Calculated properties

Ca3WInAs5 (P-1) / r2SCAN meta-GGA / crystallographic density Dx 5.35 g/cm³ / signed distance to the hull of all other phases (positive above) 63 meV per atom / E_coh 3.91 eV/atom
Be5C2H2 (P6_3mc, no. 186) / r2SCAN meta-GGA / crystallographic density Dx 1.71 g/cm³ / E_coh 4.20 eV/atom / Fermi-level density of states 0.177 per eV per atom
BaY2MnHPO2F2 (R3m, no. 160) / r2SCAN meta-GGA / crystallographic density Dx 4.91 g/cm³ / signed distance to the hull of all other phases (positive above) 125 meV per atom / E_coh 5.45 eV/atom
YFe2Ge2 (I4/mmm), no spin / r2SCAN meta-GGA / crystallographic density Dx 7.27 g/cm³ / E_coh 4.51 eV/atom / Fermi-level density of states 0.795 per eV per atom